compound & symmetry & case & theory & remark & largest on-site spin moment [μ_B] \\
\hline
Na6MnO5 & I4mm & - & PBE+U & - & 3.180 \\
Mn$_2$Ga$_2$Ge & P-4c2 & - & GGA-PBE & - & 2.610 \\
Sr2MgReO6 & Fm-3m & at 20 GPa & WC & doubtful & 0.000 \\
IrCoPt$_2$O$_6$ & Cmmm & - & PBE+U & - & 2.740 \\
zircon-type TmVO$_4$ & - & - & r2SCAN meta-GGA & - & 1.912 \\
Gd$_2$Co$_{17}$C$_3$ & R-3m & - & PBE+U & - & 6.960 \\
NaTlNiO$_2$ & P2$_1$/c & - & r2SCAN meta-GGA & - & 1.560 \\
NaCrO$_2$ & C2/m & under biaxial strain of +3% in the (001) plane & revPBE & - & 2.643 \\